Compound & Space group & System & Method & Result \\
\hline
Sn$_{4}$Au$_{4}$Hf$_{3}$ & I-42m, no. 121 & - & DFT (r2SCAN) & shear modulus 44 GPa; Young's modulus 115 GPa \\
Pt$_{2}$MnGeO$_{6}$ & P2/m, no. 10 & temperature: 300 & Boltzmann equation in PET-OMat, on a structure that the potential relaxed and DFT didn't & share of the lattice thermal conductivity that is tunnelling between modes at 300 K by the Boltzmann equation in a learned potential 1.74 %; share of the heat-carrying phonons' scattering that is by four-phonon collisions at 300 K by the Boltzmann equation in a learned potential 5.7 %; free path beyond which half of the heat is carried at 300 K by the Boltzmann equation in a learned potential 62.3 nm; lattice thermal conductivity along a at 300 K by the Boltzmann equation in a learned potential 14.91 W/(m K); lattice thermal conductivity along b at 300 K by the Boltzmann equation in a learned potential 16.15 W/(m K); lattice thermal conductivity along c at 300 K by the Boltzmann equation in a learned potential 13.74 W/(m K) \\
CdHgMg$_{2}$S$_{4}$ & I-42m, no. 121 & temperature: 300 & hybrid DFT (HSE06) & lattice thermal conductivity along c at 300 K by the Boltzmann equation in HSE06 3.00 W/(m K) \\
Sc3BeB5 & P-62m & - & DFT (r2SCAN) & bulk modulus 171 GPa \\
Re$_{3}$MoB$_{4}$ & P-3m1, no. 164 & - & time-dependent r²SCAN & main peak of electron energy loss by TDDFT 27.0 eV \\
Li3Cd & Pm-3m & - & DFT (r2SCAN) & width of the hyperbolic range of photon energy 0.00 eV; chroma C* 0.0; lightness L* 96; redness a* 0.00; yellowness b* 0.0; least plasma energy over polarisations 6.80 eV \\
Ti$_{3}$Al$_{2}$MgO$_{10}$ & Amm2, no. 38 & - & hybrid DFT (HSE06) & volume 10.7 Å³ per atom \\
Sn$_{3}$InRbGe$_{2}$ & Cmc2$_{1}$, no. 36 & temperature: 300, bands: hse06, doping: 19 & Boltzmann transport at a constant relaxation time (r²SCAN's bands fitted to HSE06's, with spin-orbit coupling) & Seebeck coefficient with 10¹⁹ holes per cm³ at 300 K from the bands alone 200 μV/K; conductivity mass with 10¹⁹ holes per cm³ at 300 K 0.18 mₑ; complexity factor with 10¹⁹ holes per cm³ at 300 K 3.9; peak power factor with holes at 300 K for 10 fs 6.6 μW/(cm K²); peak power factor with holes at 300 K for 10 fs along the best axis 16.8 μW/(cm K²); ratio of the best axis's peak power factor with holes at 300 K to the worst axis's at that doping 82.0 \\
SbSe$_{2}$ & C2/m, no. 12 & - & AMSET (on HSE06's bands) & mobility of electrons in the photodiode 66.4 cm²/(V s); mobility of holes in the photodiode 88.2 cm²/(V s) \\
ZrHfO & P2$_{1}$/c, no. 14 & (1 1 1) surface plane & DFT (r2SCAN) & surface energy 2.05 J/m² \\
columbite-type V$_{2}$NiO$_{6}$ & - & double counting: following, bands: r2scan, kelvin: 600, wavelength: 633 & r²SCAN+DMFT at 600 K with no U on the anions, paramagnetic, at long wavelengths & long-wave refractive index by DMFT 2.66 \\
Ir$_{2}$MgSc$_{2}$Sb$_{2}$ & R-3m, no. 166 & - & DFT (r2SCAN) & shear modulus 31 GPa; Young's modulus 84 GPa \\